Computed values

1. Rb₃As₂Br₆Cl₃ (P3̄m1): r²SCAN+rVV10 effective hole mass parallel to the ab plane 2.3 m_0, mh* along c 0.48 m_0
2. BaPrNpO₆ (P3̄1c): DFT (r2SCAN) effective hole mass parallel to the ab plane 7.8 m_0, mh* along c 2.2 m_0